## RuRh2 (P-3m1, No. 164)
GGA-PBEsol results
e-ph resistivity at 300 K (I ∥ ab): 5.845 μΩ·cm
e-ph resistivity at 300 K (I ∥ c): 8.329 μΩ·cm
λe-ph: 0.442
300 K electron mean free path: 7.345 nm

## Au6In (P4/mmm, No. 123), in the unit cell of Au6Ag
GGA-PBEsol results
e-ph resistivity at 300 K (I ∥ ab): 10.50 μΩ·cm
e-ph resistivity at 300 K (I ∥ c): 8.823 μΩ·cm
λe-ph: 0.326
300 K electron mean free path: 14.00 nm

## ScAlGa (I4/mmm, No. 139)
r²SCAN results
e-ph resistivity at 300 K (I ∥ ab): 17.75 μΩ·cm
e-ph resistivity at 300 K (I ∥ c): 20.30 μΩ·cm
λe-ph: 0.301
300 K electron mean free path: 8.360 nm

## Nb2W2VC5 (P3m1, No. 156)
r²SCAN results
e-ph resistivity at 300 K (I ∥ ab): 58.19 μΩ·cm
e-ph resistivity at 300 K (I ∥ c): 239.9 μΩ·cm
λe-ph: 1.332
300 K electron mean free path: 2.066 nm